DFT results

crystal; case; theory; remark; result
cubic zinc-blende GaN with 4.17% of the cations substituted by Ca and 4.17% by Sn; zero stress, one Ga₄₄Ca₂Sn₂N₄₈ special quasirandom structure (SQS); HSE06 on r²SCAN+rVV10 geometries; not checked against measurements; "valence band edge relative to the wurtzite VBM, with levels aligned at the anions 0.44 eV; lowest unoccupied level relative to that of the wurtzite phase, aligned at the anions -0.22 eV"
third saddle point in the aqueous-phase reaction of NH₂O⁻ with the Si-Si bond of Si(SiH₃)₂F-SiH₃ (Si cluster model); "3 further explicit waters, etchant at 1 mol/L, associative path; at this point: Si-Si breaks"; ωB97M-V/SMD//B3LYP-D4; -; "Si(central)–Si(leaving) Wiberg index 0.30; IAO net charge q(Si) of the central atom 1.07 e; IAO atomic charge on the departing Si atom -0.14 e"
amorphous SiO₂ with a surface fluorine density of 4.1 nm⁻²; "surface O atom (bonded to 2 Si, and to Hf of the adsorbate; 0.5 Å below the adsorbate-free surface's top heavy atom) beside intact adsorbed Hf(NEt2)4, adsorbate coverage of 0.69 per nm²"; r²SCAN ΔSCF on r²SCAN+rVV10 geometries; "its lab check passed, but had no case like this; one small patch, and a learned potential made the glass; the surface is metastable, as it has a lower form"; "O 1s BE (vs. E_vac of the adsorbate-free surface, one-point calibration to experiment) 537.99 eV; ΔBE(O 1s) vs. the substrate peak -0.81 eV; ΔBE_initial(O 1s) vs. substrate peak -0.25 eV; core-hole screening contribution to the O 1s BE shift relative to the substrate signal -0.56 eV"
intermediate of the gas-phase ligand exchange Hf(N(CH3)2)3Cp + AlH3 → HfH(N(CH3)2)3 + AlH2Cp; singlet state, old and new bonds both present; PBE0-D3(BJ)//ωB97X-D3(BJ); not checked against measurements; enthalpy minus the summed enthalpies of the isolated reactants, all at 298 K -34.2 kJ mol⁻¹
reaction Co(tmeda)Cl2* → Co(tmeda)Cl* + Cl* on Si-terminated CoSi2(111) precovered with 6.1 I per nm²; 1.49 nm² cell, tmeda: tetramethylethylenediamine; rev-vdW-DF2; "this method missed its lab check on clean surfaces' barriers; the layer rearranges into a higher form than its reference, and a lower one may exist; the search may have missed a lower arrangement of the layer; any barrier to entering the layer is left out; no saddle, and the path may rise further"; energy of the highest point on the proposed path relative to the gas-phase reactant 0.23 eV
amorphous InZnO_x (In/Zn = 2/1); hydroxyl's O at interstitial H (charge +1); r²SCAN ΔSCF; "a learned potential made the glass; some sites aren't minima in HSE06; some sites include a lasting rearrangement of the glass"; O 1s binding energy shift scatter (1σ, 32 sites) 0.33 eV
Si; Zn_Si–Ge_Si complex, net spin moment: 1 μB for charge -1, 0 μB for charge -2; HISS + one-dimensional multiphonon theory with HSE06 coupling; such values missed their lab check badly, and real capture can be far faster; electron capture cross-section σn at 300 K via direct multiphonon emission, defect charge q = -1 before capture 1e-18 cm²
amorphous GaZnO_x (Ga/Zn = 1/5); "O atom (neighbours Ga at 1.80 Å (which has 3 O), Ga at 1.86 Å (4 O), Zn at 1.99 Å (4 O); 2.76 Å from the defect) at an O vacancy (charge +2; the missing O was bonded to 2 Ga and 1 Zn; nearest metals Ga at 2.1 Å, Zn at 2.6 Å, Zn at 3.0 Å, Ga at 3.3 Å and Zn at 3.4 Å)"; HSE06 ΔSCF on r²SCAN geometries; "not checked against measurements; a learned potential made the glass; without the cell's charged background, about 0.2 eV higher per unit of positive charge"; O 1s BE shift vs. mean O BE of the defect-free film 0.95 eV